DFT results

amorphous InGaZnO4 of low density (4.75 g/cm³), O atom (bonded to 2 In and 1 Ga; 2.84 Å from the defect) at an O vacancy holding one H (charge -1; as H on metal; the missing O was bonded to 2 Ga and 1 Zn; nearest metals Zn at 1.7 Å, Ga at 1.7 Å, Ga at 2.9 Å, Ga at 3.5 Å and In at 3.8 Å) / r2SCAN (remark: not checked against measurements; a learned potential made the glass; metals trap two of the electrons, and in HSE06 such forms are almost never as stable as charge +1; without the cell's charged background, about 0.2 eV higher per unit of positive charge; with the core hole its sign may differ) / initial-state O 1s binding-energy shift (relative to its element's mean in the defect-free film) -0.34 eV / initial-state O 1s binding-energy shift (relative to the same atom without the defect) -0.20 eV